First-principles data

## amorphous In-Ga mixed oxide with a molar In-to-Ga ratio of 1:5, O atom (bonded to 3 Ga; 3.74 Å from the defect) at interstitial H (charge +1; as a hydroxyl; nearest metals Ga at 2.5 Å, Ga at 2.5 Å, Ga at 2.7 Å, Ga at 2.8 Å and Ga at 3.1 Å)
LAK on r²SCAN geometries results
remark: such values missed their lab check; a learned potential made the glass
¹⁷O quadrupole coupling C_Q (eQV_zz/h): 5.58 MHz

## AlCl3 on amorphous Si3N4 with fluorine at 4.3 per nm² and NH at 4.3 per nm², coverage 0.86 per nm², intact
rev-vdW-DF2//r²SCAN+rVV10 results
remark: not checked against measurements; one small patch, and a learned potential made the glass; the surface is metastable, as it has a lower form
E$_{ad}$ referenced to 0.5 Al$_{2}$Cl$_{6}$: -0.92 eV

## Mg-doped monoclinic Hf$_{0.5}$Zr$_{0.5}$O$_{2}$ (P21/c) with 3.12% of cation sites doped, charge-compensating O vacancies on 1.56% of O sites and uncompensated O vacancies on a further 3.12%, cell and ions relaxed to zero stress, single Zr$_{16}$Hf$_{15}$MgO$_{61}$ SQS cell
HSE06 hybrid DFT results
remark: not checked against measurements
calculated energy band gap (counting any defect levels): 1.60 eV

## Ru(0001) slab with an ordered (2×2) overlayer of O adatoms in threefold hcp positions (¼ monolayer), surface Ru atom (bonded to H, O and 9 Ru; 1.2 Å below the adsorbate-free surface's top heavy atom; one of 2 alike) beside reacted SiH2I2 (split into HISi (on O and Ru), H (on Ru) and I (on Ru)), θ = 0.99 nm⁻²
r²SCAN+rVV10 results
remark: other products may be lower
interatomic distance between bonded Ru and H atoms: 1.99 Å
interatomic distance between bonded Ru and O atoms: 2.01 Å
d$_{min}$(Ru–Ru): 2.56 Å
maximum Ru–Ru bond length: 2.85 Å

## solid Ga(dmae)2Cl, molecular crystal, space group Pna21, 4 formula units per primitive cell, an ordered model of a disordered crystal
rev-vdW-DF2 results
shortest Ga···C contact between neighbouring molecules: 4.32 Å

## Ce(SO$_{4}$)(H$_{2}$O)$_{7}$⁺ (aq), dodecahedral, doublet, ligand bound by 1 sulfuryl O; ligand, in any protonation state: sulfate
ωB97M-V/SMD//B3LYP-D4 with no outer waters results
Wiberg bond order from Ce to the ligand's sulfuryl O: 0.51
minimum cerium–water Wiberg bond index: 0.27
max Wiberg BO for Ce–aqua bonds: 0.32

## polar orthorhombic (Pca21) Hf$_{0.5}$Zr$_{0.5}$O$_{2}$ with Lu on 12.5% of the cation sites and compensating vacancies on 3.12% of the O sites, stress-free, single Hf$_{14}$Zr$_{14}$Lu$_{4}$O$_{62}$ special quasirandom structure, collective polarization reversal through the Pbcm intermediate with oxygen crossing the cation planes
DFT-LDA results
remark: the same calculation in r2SCAN+rVV10 missed its lab check; real films switch at far lower fields
E$_{c}$,int from the path's maximum slope, forward direction: 23.7 MV/cm
theoretical intrinsic coercivity from the steepest slope of the polarization-reversal path, backward: 29.7 MV/cm

## diamond (C), F$_\text{C}$, charge 0, 1 unpaired e⁻, defect conc. 1E20/cm³
HSE06 (partly with r²SCAN force constants) + T-matrix and Boltzmann transport results
remark: the same calculation in r2SCAN missed its lab check; leaves out scattering by the defect's spin or reorientation; from a small supercell, whose images affect the defect strongly
lattice thermal conductivity κ$_{L}$ at 300 K in the mass-only approximation for defect scattering: 1830 W/mK
lattice thermal conductivity at 300 K with defect scattering from force-constant changes only: 768 W/mK